Formula & Symmetry & Case & Method & Average nearest-neighbor distance ⟨d$_{NN}$⟩ [angstrom] & Separation of the film's two opposite outermost atomic planes [angstrom] & Shortest interatomic distance [angstrom] \\
\hline
W$_{3}$Re (0001) surface & R$\bar{3}$m & 4.5 Å film & DFT (PBEsol) & 2.494 & 3.131 & 2.406 \\